r²SCAN molecular dynamics gives a primary F recoil in AlF3 (α-AlF3, CN 2 (Al), 176-atom box at 0 K, [-0.58 -0.37 0.94 1] recoil 82° from the nearest neighbour bond, impact parameter 0.9 Å on the F atom 2.8 Å away along the path, one trajectory, PKA energy 18.8 eV) a potential energy increase ΔU with respect to the ideal lattice after 30.89 fs of 10.75 eV, a potential energy increase ΔU with respect to the ideal lattice after 44.8 fs of 12.24 eV, a potential energy increase ΔU with respect to the ideal lattice after 69.83 fs of 12.81 eV, a potential energy increase ΔU with respect to the ideal lattice after 101.85 fs of 11.47 eV, a potential energy increase ΔU with respect to the ideal lattice after 152.94 fs of 11.02 eV and a potential energy increase ΔU with respect to the ideal lattice after 226.49 fs of 10.11 eV. r²SCAN molecular dynamics gives a recoiling Sb atom in AlSb in F-43m (bonded to 4 Al, 144-atom cell at 0 K, kicked along [-0.08 -1 -0.75], 33° from pointing at a bonded neighbour, on a line that passes 0.7 Å from the Sb atom 4.3 Å ahead, one trajectory after a recoil of 24.8 eV) a potential energy increase ΔU with respect to the ideal lattice after 8.43 fs of 1.34 eV, a potential energy increase ΔU with respect to the ideal lattice after 10.27 fs of 1.97 eV, a potential energy increase ΔU with respect to the ideal lattice after 16.02 fs of 3.95 eV, a potential energy increase ΔU with respect to the ideal lattice after 24.36 fs of 4.70 eV, a potential energy increase ΔU with respect to the ideal lattice after 34.54 fs of 6.13 eV and a potential energy increase ΔU with respect to the ideal lattice after 50.97 fs of 11.87 eV. r²SCAN molecular dynamics gives a primary Si recoil in Si2N2O (sinoite structure, axes c < b < a, bonded to 3 N and 1 O, 200-atom cell at 0 K, recoil about 3° off [-100] and 15° from pointing at a bonded neighbour, passing 0.2 Å from the Si atom 3.1 Å ahead, single trajectory at 27.1 eV) a potential energy increase ΔU with respect to the ideal lattice after 36.25 fs of 19.50 eV, a potential energy increase ΔU with respect to the ideal lattice after 55.55 fs of 20.64 eV, a potential energy increase ΔU with respect to the ideal lattice after 82.85 fs of 18.88 eV, a potential energy increase ΔU with respect to the ideal lattice after 124.16 fs of 15.91 eV, a potential energy increase ΔU with respect to the ideal lattice after 185.35 fs of 15.74 eV and a potential energy increase ΔU with respect to the ideal lattice after 276.58 fs of 14.01 eV. HSE06 on r²SCAN geometries predicts that a primary W recoil in WS2 (2H polytype, bonded to 6 S, 150-atom cell at 0 K, r2SCAN+rVV10 lattice, recoil about 3° off [10-10] and 65° from a bonded neighbour, impact parameter 1.4 Å to the W atom 2.8 Å ahead, single trajectory at 35.7 eV recoil energy) (remark: not checked against measurements) has a trajectory's peak potential energy above that of the defect-free crystal of 29.68 eV. RPBE on r²SCAN geometries gives a primary B recoil in BN (hexagonal BN structure, bonded to 3 N, 192-atom cell at 0 K, at r2SCAN+rVV10's lattice, kicked about 3° off [10-10], 59° from pointing at a bonded neighbour, on a line that passes 0.1 Å from the N atom 2.9 Å ahead, one trajectory after a recoil of 67.5 eV) (remark: not checked against measurements) a trajectory's peak potential energy above that of the defect-free crystal of 45.96 eV. r²SCAN molecular dynamics predicts that a primary Te recoil in Sb2Te3 (tetradymite structure, PKA bonded to 6 Sb, 140-atom supercell at 0 K, r2SCAN+rVV10 lattice constants, recoil direction [0.07 -1 0.93 0.13], 47° off the nearest bond direction, impact parameter 1.9 Å to the Te atom 4.0 Å ahead, single trajectory at a PKA energy of 13.1 eV) has a potential energy increase ΔU with respect to the ideal lattice after 881.9 fs of 6.91 eV. r²SCAN molecular dynamics gives a primary Ga recoil in InGaAs2 (CuAu ordered zinc-blende supercell of 144 atoms at 0 K, atom with 4 As bonds kicked with 8.29 eV along [-0.75 1 0.93], 65° off the nearest bond direction, passing within 2.0 Å of the In atom 3.6 Å ahead, single trajectory) a potential energy increase ΔU with respect to the ideal lattice after 5.19 fs of 0.20 eV, a potential energy increase ΔU with respect to the ideal lattice after 7.56 fs of 0.37 eV, a potential energy increase ΔU with respect to the ideal lattice after 12.4 fs of 0.79 eV, a potential energy increase ΔU with respect to the ideal lattice after 17.38 fs of 1.21 eV, a potential energy increase ΔU with respect to the ideal lattice after 27.81 fs of 2.00 eV and a potential energy increase ΔU with respect to the ideal lattice after 39.04 fs of 2.91 eV. r²SCAN molecular dynamics gives a primary As recoil in cubic AlAs in F-43m (single 18.8 eV recoil along [0.32 -0.48 1] in a 144-atom cell at 0 K, 4-fold Al coordination, launched 26° from the vector to a bonded neighbour, initial line of flight passing 1.1 Å from the Al atom 2.2 Å ahead) a potential energy increase ΔU with respect to the ideal lattice after 6.19 fs of 1.22 eV, a potential energy increase ΔU with respect to the ideal lattice after 7.87 fs of 2.01 eV, a potential energy increase ΔU with respect to the ideal lattice after 13.22 fs of 4.92 eV, a potential energy increase ΔU with respect to the ideal lattice after 19.52 fs of 5.54 eV, a potential energy increase ΔU with respect to the ideal lattice after 26.78 fs of 5.75 eV and a potential energy increase ΔU with respect to the ideal lattice after 41 fs of 8.27 eV. RPBE on r²SCAN geometries gives a primary S recoil in MoS2 (2H, 3-fold Mo-coordinated PKA, 150 atoms, T = 0 K, r2SCAN+rVV10 lattice constants, PKA direction [-0.11 -0.89 1 -0.55] at 104° to a bond, impact parameter 1.1 Å on the S atom 4.7 Å ahead, one run, E_PKA = 14.3 eV) (remark: not checked against measurements) a trajectory's peak potential energy above that of the defect-free crystal of 10.81 eV.